Simulation summary

Compound, Symmetry, Method, Remark, Result
SrLi2I4, Pnma, r²SCAN+rVV10, -, V/N 32.8 Å^3/atom
Co2ZrB2(001), I4/mmm, r2SCAN meta-GGA, "on the B side of (001), with the saddle 0.30 eV below the gas", dissociative adsorption barrier of gas-phase NH3 (r2SCAN) 0.00 eV
Y2BaS4, Pnma, r²SCAN+rVV10, -, magnetization M 0.00 μB per atom
Pd6Se, Pnma, r2SCAN meta-GGA, -, theoretical density 10.68 g/cm³; energy relative to competing phases 81 meV/atom; atomisation energy per atom 3.92 eV/atom; Fermi-level density of states 0.67 per eV per atom